Computed values

Formula & Space group & System & Theory & Remark & Isotropic ²⁹Si hyperfine coupling a [MHz] & Axial ²⁹Si hyperfine coupling b (A∥ = a + 2b) [MHz] \\
\hline
diamond cubic silicon & Fd-3m & $\mathrm{Si_{i}}$-$\mathrm{Sn_{Si}}$ complex, charge +1, spin 1/2, about Cs symmetry, nucleus: Si with 4 Si at 2.38 to 2.39 Å, 2.77 Å from the atom with the most spin & r²SCAN on HSE06 geometries & this charge is never the stable one; the isotropic part lacks core polarization & -105 & 0.81 \\